Computed values

| compound | space group | system | theory | remark | result |
|---|---|---|---|---|---|
| InGaSb2 | I-42d | (110) surface, 11.2 Å film | HSE | - | electron affinity 3.80 eV |
| Hg2Mg2S3Te | No. 99 | - | r2SCAN-L | - | density of states within about 0.4 eV of the Fermi energy 0.159 states/eV per atom |
| Mo3VSe3Te5 | No. 156 | point defect Al_Mo (site 2 of 3), on 1 of 9 sublattice sites | optB88-vdW | - | density of states within about 0.4 eV of the Fermi energy 0.420 states/eV per atom; near-EF spin polarization -3.68 %; total magnetic moment per cell 2.814 μB; maximum local spin moment 1.147 μB |
| Rb2TeSe2 | No. 36 | (110) facet, 6.3 Å thick layer | N12-SX | - | IP 4.01 eV |
| SnAsTe3 | No. 160 | free-standing 2D crystal, 1 layer thick | r2SCAN+rVV10+SOC | - | density of states within about 0.2 eV of the Fermi energy 0.472 states/eV per atom |
| Nb2MoAl | No. 40 | - | r²SCAN | - | atomic volume 16.6 Å^3/atom |
| Ba4CaF10 | I4/m | (100) surface, 9.5 Å film | HISS+SOC | - | IP 7.36 eV |
| In3GaTeSe3 | Cm | Bi substituting for Te (next to 3 In), 1 in 6 | LDA | doubtful: it includes the strain energy of another functional's geometry | substitution energy 1.20 eV |
| Hf5Ga | No. 65 | - | r²SCAN | - | density of states within about 0.4 eV of the Fermi energy 0.940 states/eV per atom |
| La12InSn3 | No. 123 | point defect Ga_Sn (site 1 of 2), on 1 of 6 sublattice sites | GGA-PBEsol | - | density of states within about 0.4 eV of the Fermi energy 1.173 states/eV per atom |
| BeZn4S5 | No. 119 | - | GGA-PBEsol | - | hole effective mass mh* harmonically averaged over directions 0.408 m_e; polycrystalline shear modulus in the Voigt-Reuss-Hill approximation 38.65 GPa; polycrystalline Young's modulus (Hill) 100.2 GPa; elastic modulus C11 141.4 GPa; elastic modulus C12 37.59 GPa |
| Ga8Te3Se5 | - | point defect As_Se (site 1 of 5) in a sheet, dopant: As, 20% | revTPSS | - | calculated largest energy gap near the Fermi level 1.079 eV; calculated HOMO-LUMO gap 0.000 eV |
| CaMg2Cu4 | No. 139 | - | r²SCAN | - | length of lattice vector a 6.600 Å; c lattice constant 5.406 Å |
| Zr4TaC4 | I4/m | (100) surface, 3.6 Å film | r²SCAN | - | E_vac − EF 3.17 eV |
| Cu2HfSSe2 | C2/m | (001) surface, 6.6 Å film | HSE | - | mean distance to the closest neighbouring atom 2.411 Å; geometric slab thickness excluding atomic radii 5.418 Å; shortest interatomic distance 2.369 Å |
| Ga6NP3As2 | No. 6 | neutral point defect P_i, 24-atom supercell | r²SCAN | - | maximum host-atom displacement 0.928 Å |
| Zr2Ni2Sb | - | thin film exposing the (100) face, approximately 10 Å thick, indexed in the unit cell of the ordered structure | GGA-PBEsol | - | length of lattice vector a 3.624 Å; b-axis length 6.800 Å; mean distance to the closest neighbouring atom 2.539 Å; thickness d from the bottommost to the topmost atom 8.597 Å |
| Ti2NiSi2 | No. 127 | - | r²SCAN | - | density of states within about 0.4 eV of the Fermi energy 0.537 states/eV per atom; polycrystalline shear modulus in the Voigt-Reuss-Hill approximation 110.6 GPa; polycrystalline Young's modulus (Hill) 273.0 GPa; elastic modulus C11 299.6 GPa; elastic modulus C12 98.35 GPa; elastic modulus C13 122.9 GPa |
| Ca2AgIn8 | No. 123 | neutral point defect V_In (site 2 of 3), 33-atom supercell | r²SCAN | - | average displacement of first-nearest-neighbor atoms away from the defect site -0.062 Å; maximum host-atom displacement 0.180 Å |
| Pd2Te3 | No. 164 | neutral point defect Te_i, 30-atom supercell, Te-rich conditions | vdW-DF-C09 | doubtful: it includes the strain energy of another functional's geometry | E_f 1.26 eV |
| Ba8Pd3P | No. 166 | point defect As_P, on 1 of 4 sublattice sites | r²SCAN | - | substitution energy -0.13 eV |
| Y2TaPt4Ge3 | No. 21 | point defect Au_Pt (site 3 of 3), on 1 of 12 sublattice sites | SOGGA | doubtful: it includes the strain energy of another functional's geometry | substitution energy 1.30 eV |
| Ti2FePtSb2 | No. 122 | (110) facet, 6.4 Å thick layer | r2SCAN+rVV10 | - | IP 4.49 eV |
| InGa3AlP5 | No. 8 | (010) facet, 5.9 Å thick layer | MS-B86bl | - | IP 5.49 eV |
| AgZnVO4 | No. 82 | (100) facet, 7.6 Å thick layer | PBEsol+U | - | electron affinity 4.38 eV |
| CaNiSi2 | - | (11-20) film, about 8 Å thick (on the ordered crystal's own axes), with Sr for the outermost Ca | SG4 | - | density of states within about 0.2 eV of the Fermi energy 0.428 states/eV per atom |
| CeTiGe | No. 129 | (100) facet, 4.0 Å thick layer | GAM | doubtful | E_vac − EF 2.97 eV |
| La2PbSnO6 | No. 146 | neutral point defect V_Pb, 40-atom supercell | HSE | doubtful | calculated largest energy gap near the Fermi level 1.920 eV |
| TaRh3 | - | thin film exposing the (111) face, thickness ≈ 11 Å, Zn substituted for the outermost Rh | GGA-PBEsol | - | calculated band gap 0.00 eV |
| InGaTe3 | No. 14 | - | GGA-PBEsol | - | calculated smallest valence-to-conduction band gap at the same k-point 0.581 eV |
| Ta2VFe3 | No. 194 | (10-10) facet, 4.2 Å thick layer | r²SCAN | doubtful | density of states within about 0.2 eV of the Fermi energy 1.189 states/eV per atom; near-EF spin polarization -40.52 %; maximum local spin moment 2.675 μB |
| USbTe | No. 129 | neutral point defect V_Te, 24-atom supercell | HSE | - | density of states within about 0.4 eV of the Fermi energy 0.364 states/eV per atom; near-EF spin polarization 48.75 %; total magnetic moment per cell 23.48 μB; maximum local spin moment 2.698 μB |